formula & symmetry & functional & calculated excess of the optical onset over the energy gap [eV] & direct absorption edge (α = 10 μm⁻¹) [eV] & optical absorption coefficient for vertical transitions at a wavelength of 589 nm [per μm] & ideal PCE at 0.5 μm absorber thickness (direct transitions only) [%] \\
\hline
NaInSeS & I2$_1$2$_1$2$_1$ & r²SCAN+rVV10 shifted to the HSE06 gap & 0.09 & 3.69 & 0.00 & 7.4 \\